Computed values

## β-NaFeO2-type zinc germanium nitride, [100] axis strained uniaxially by -1%
DFT-PBEsol results
εs: 11

## ordered KAl0.5Ga0.5S2 in C2
DFT-PBEsol results
average electron effective mass: 0.34 m_0